Simulation summary

formula	symmetry	case	method	mass-weighted displacement ΔQ between charge states +2 and +1 [amu^½ Å]	maximum displacement of any atom between the q = +2 and q = +1 geometries [angstrom]
3C-SiC	F-43m	Ni on Si's site, net spin 0 μB at charge +2 and 1 μB at charge +1	r2SCAN	0.64	0.05